Computed values

TaNbP2 (Pc); LDA (remark: doubtful: it includes the strain energy of another functional's geometry); formation energy from the elements -1.1 eV/atom
MoCr2Ge6 (C222); PBE; formation energy from the elements 0.0 eV/atom
AlGa3H12 (R-3m, #166); PBE; formation energy from the elements 0.2 eV/atom
CdCuSe2 (R3m); PBEsol; formation energy from the elements -0.3 eV/atom
Al2B3InSb6 (Cm, #8); PET-OMat-S (machine-learned potential); formation energy from the elements 0.4 eV/atom
CdO6Sn2Zn (R3, #146); SevenNet-0 (machine-learned potential); formation energy from the elements -1.5 eV/atom
Mo2S3Se3W (Cm, #8), sheet, 1L; optB88-vdW (remark: doubtful: it includes the strain energy of another functional's geometry); formation energy from the elements -0.8 eV/atom
Ga2In4SSe5 (Cm, #8); PBE+D3(BJ); formation energy from the elements -0.5 eV/atom
CuO2Sn (P4mm, #99); r2SCAN+rVV10 (remark: doubtful: it relaxed to a cell whose proportions differ from the given one's by over 8%); formation energy from the elements -1.0 eV/atom
Ge7Si3 (Imm2, #44); PW91 (remark: doubtful: it includes the strain energy of another functional's geometry); formation energy from the elements 0.0 eV/atom
SeTe3Zn4 (Amm2, #38); r²SCAN (remark: doubtful: it includes the strain energy of another functional's geometry); formation energy from the elements -0.6 eV/atom
ilmenite-type CaO3Sn; PBE; formation energy from the elements -2.2 eV/atom
HfS4Sn (Imma, #74); PBE (remark: doubtful: it includes the strain energy of another functional's geometry); formation energy from the elements -0.9 eV/atom
D019 MgCd3 (P63/mmc); PET-OMat-S (machine-learned potential); formation energy from the elements -0.1 eV/atom; vs experiment: formation enthalpy = -20.8 kJ/mol for MgCd3, or -0.0538 eV/atom (298 K)
Mo3ReS5Te3 (Pm, #6); LDA (remark: doubtful: it includes the strain energy of another functional's geometry); formation energy from the elements -0.6 eV/atom
sapphire (Al2O3); SevenNet-l3i5+D3(BJ) (machine-learned potential); formation energy from the elements -3.1 eV/atom; vs experiment: formation enthalpy = -399.09 kcal/mol, or -3.4612 eV/atom (corundum (α), 298 K)